Simulation summary

Formula & Symmetry & Method & BR (300 K, PBEsol) [GPa] \\
\hline
Th2PtGe2 & P63mc & PBEsol, Reuss's bound at 300 K & 105 \\
TiMoP & No. 189 & PBEsol, Reuss's bound at 300 K & 217 \\
YTcB2 & No. 62 & PBEsol, Reuss's bound at 300 K & 190.4 \\
TbRu2P2 & No. 139 & PBEsol, Reuss's bound at 300 K & 171.8 \\